low-density a-InGaZnO4 model with ρ = 5.53 g·cm⁻³, Ga atom (neighbours O at 1.84, 1.84 and 1.86 Å; H at 1.63 Å; nearest metal In at 3.04 Å; 1.63 Å from the defect) at an O vacancy holding two H (charge 0; as two H on metals; the missing O was bonded to 2 In, 1 Ga and 1 Zn; nearest metals Ga at 1.7 Å, Zn at 2.1 Å, In at 2.5 Å, In at 2.8 Å and Ga at 2.9 Å)
functional: r2SCAN ΔSCF
remark: not checked against measurements; a learned potential made the glass
XPS chemical shift ΔEb of the Ga 2p level relative to its mean in the defect-free film: 0.45 eV

freestanding Hf0.5Zr0.5O2 membrane with (101) faces and 10 cation layers, derived from the polar oIII polymorph (Pca2_1), polar axis c, Hf and Zr in alternate planes, bare
functional: PBEsol on r2SCAN+rVV10 geometries
remark: not checked against measurements; includes the effect of the field from its faces' net charge
slab energy in excess of the bulk crystal divided by the total area of both surfaces: 1.889 J/m^2
relative energy with the bulk monoclinic (P21/c) phase set to zero: 489.1 meV per cation

amorphous In2O3, O atom (bonded to 3 In; 2.46 Å from the defect) at an O vacancy holding two H (charge +2; as one H on metal and a hydroxyl; the missing O was bonded to 4 In; nearest metals In at 2.1 Å, In at 2.5 Å, In at 2.8 Å, In at 2.9 Å and In at 3.5 Å)
functional: r2SCAN meta-GGA
remark: such values missed their lab check; a learned potential made the glass
C_Q (e²qQ/h) of ¹⁷O: 4.87 MHz
electric-field-gradient (EFG) asymmetry η: 0.18

bond-switch-generated a-SiO2 of normal density, one Kr atom, at one cell's lowest site, centred 2.85 Å from the nearest atom of the undisturbed glass, closest contact Kr to O 3.00 Å
functional: rev-vdW-DF2 on r2SCAN+rVV10 geometries
remark: not checked against measurements; the glass is a bond-switching model
incorporation energy relative to the isolated gas species (negative if bound): -0.06 eV